Simulation summary

Q: What does EAM (force field) give for orthorhombic AgCu$_2$Pt$_4$Ti$_3$ [Pmmm] (remark: doubtful: the cell and its end members may not have kept one structure)?
A: The ΔE$_{mix}$ vs. Pmmm Pt$_4$AgCu$_5$ and Pmmm Pt$_4$AgTi$_5$ is -45.97 meV per atom.